Q: What does r2SCAN+rVV10 give for Ni4SnAs3 (Imm2)?
A: The enthalpy of formation is -0.30 eV per atom.

Task: estimate the r2SCAN meta-GGA result for KSnSb (P63mc).
Answer: largest eigenvalue of κ_lat (r2SCAN, phonon BTE, T = 300 K) 2.66 W m-1 K-1